rutile germanium oxide (space group P42/mnm), tantalum interstitial migration, path: the lowest for long-range travel along one line, charge +3
functional: DD-r2SCAN
remark: a rival form or path lies close; not checked against measurements
lowest principal value of the elastic dipole difference, saddle point minus orientation-averaged ground state (positive = expansive): -19.6 eV
middle principal value of the elastic dipole difference between the transition state and the orientational average of the ground state, positive for expansion: -6.6 eV
max. principal value of the migration dipole tensor, transition state minus orientational average of the ground state (> 0 for expansion): 6.2 eV